Calculated properties

Formula & Symmetry & Case & lab value & Functional & Result \\
\hline
Nd3AgGeSe7 & P63, No. 173 & - & - & DFT (r2SCAN) & density 6.36 g/cm³; energy above competing phases -33 meV/atom \\
ordered Cs0.75K0.25S & Pmm2, No. 25 & - & - & r²SCAN+rVV10 & energy of formation -1.11 eV/atom \\
ordered In0.75Ga0.25P & P-43m, No. 215 & temperature: 300 & - & Boltzmann equation in the hybrid HSE06 & mean lattice thermal conductivity at 300 K by the Boltzmann equation in HSE06 54.56 W/(m K); lattice thermal conductivity in its worst direction at 300 K by the Boltzmann equation in HSE06 54.56 W/(m K); ratio of the best direction's lattice thermal conductivity to the worst's at 300 K by the Boltzmann equation in HSE06 1.00; mean width of the phonons, as a share of their frequency, at 300 K by the Boltzmann equation in HSE06 0.26 %; share of the lattice thermal conductivity that is tunnelling between modes at 300 K by the Boltzmann equation in HSE06 0.32 % \\
beta-NaFeO2-type magnesium silicon nitride & - & - & - & AMSET without the carriers' screening of phonons (r²SCAN's bands fitted to HSE06's, with spin-orbit coupling) & mobility of holes at 900 K by AMSET 2 cm²/(V s); peak power factor with holes at 900 K by AMSET 5.6 μW/(cm K²); Seebeck coefficient with 10¹⁹ holes per cm³ at 900 K by AMSET 546 μV/K; peak figure of merit with holes at 900 K for an assumed lattice 0.43; mobility of holes at 900 K by AMSET along the second-best axis 1 cm²/(V s); rate at which polar phonons scatter holes in the pure crystal at 900 K 371.1 per ps \\
Zn3In2O6 & P1, No. 1 & - & - & hybrid DFT (HSE06) & net moment 0.00 μB/atom \\
La2ZnO4 & P42/ncm, No. 138 & - & - & DFT (r2SCAN) & volume 14.1 Å³/atom \\
EuMnSbF & P4/nmm, No. 129 & - & - & hybrid DFT (HSE06) & theoretical least direct gap 1.37 eV \\
Ho2C2Te & C2/m, No. 12 & - & - & hybrid DFT (HSE06) & volume 19.3 Å³/atom \\
ordered Mg0.5Zn0.5Te & P-4m2, No. 115 & temperature: 300 & - & DFT (PBEsol) & lattice thermal conductivity along c at 300 K by the Boltzmann equation in PBEsol 8.30 W/(m K) \\
Lu2WO6 & P212121, No. 19 & temperature: 300 & - & DFT (r2SCAN) & lattice thermal conductivity along c at 300 K by the Boltzmann equation in r2SCAN 3.13 W/(m K) \\
CaPb2RuO6 & P21/c, No. 14 & - & - & DFT (r2SCAN) & net moment 0.20 μB/atom \\
strontium peroxide (SrO2) & Immm, No. 71 & - & SrO2 (I4/mmm): density 4.78 g/cm³ & DFT (r2SCAN) & density 4.36 g/cm³; energy above competing phases 23 meV/atom; cohesive energy 4.57 eV/atom \\